First-principles data

C1 Hf1 N1 Ti1 (#160), Hf(Ti)^0, 28 atoms per supercell by r2SCAN meta-GGA → avg. 1NN radial relaxation around the defect (+ outward, − inward) 0.033 angstrom, maximum host-atom displacement 0.037 angstrom
Ge1 N4 Si1 Sn1 (#11), Ge(Sn)^0, 28 atoms per supercell by DFT (PBE) → avg. 1NN radial relaxation around the defect (+ outward, − inward) -0.134 angstrom, maximum host-atom displacement 0.162 angstrom
hafnium trialuminide (#12), V(Al)^0 (site 1 of 3), 32 atoms per supercell by r2SCAN meta-GGA → avg. 1NN radial relaxation around the defect (+ outward, − inward) -0.013 angstrom, maximum host-atom displacement 0.053 angstrom
vanadium tantalum niobium oxide VTa2NbO8 (#35), v(O)^0 (site 2 of 4), 24 atoms per supercell by DFT (PBE) → avg. 1NN radial relaxation around the defect (+ outward, − inward) -0.058 angstrom, maximum host-atom displacement 0.173 angstrom